Computed values

Task: estimate the r2SCAN meta-GGA result for a Se atom occupying an I lattice site (4-fold site) in RbPb2I5 (I4/mcm) (doped with 10% selenium).
Answer: M_tot per cell 1 μB and maximum site-projected spin moment 0.483 μB

Task: estimate the DFT (PBE) result for InSb(1 1 0) surface (9.4 Å thick).
Answer: mean nearest-neighbour distance 2.856 Å, geometric slab thickness excluding atomic radii 7.663 Å and separation of the closest pair of atoms 2.844 Å